- Ir5Ni2Fe9 (P4/mmm): DFT-r2SCAN atomic volume 13 Å3/atom
- strontium triarsenide (SrAs3) (C2/m): r²SCAN+rVV10 atomic volume 25 Å3/atom
- Be6Sc2C4O (R-3m): DFT-r2SCAN atomic volume 8 Å3/atom
- NiMg3Sb (P2): r²SCAN+rVV10 atomic volume 22 Å3/atom
- Mn2Sm2BaSb4 (I-42d): DFT-r2SCAN atomic volume 30 Å3/atom
- InPdF5 (Pnna): DFT-r2SCAN atomic volume 14 Å3/atom
- ZnAg2Tc (P4/nmm): DFT-r2SCAN atomic volume 17 Å3/atom
- WMn2B2C (Cmmm): DFT-r2SCAN atomic volume 9 Å3/atom
- MoAgCsS4 (I-4): r²SCAN+rVV10 atomic volume 27 Å3/atom
- Zn3BN3 (P21/c): DFT-r2SCAN atomic volume 11 Å3/atom
- GeBN2Cl (P21): r²SCAN+rVV10 atomic volume 15 Å3/atom
- Fe2ZrSi2 (I4/mmm): DFT-PBEsol atomic volume 13 Å3/atom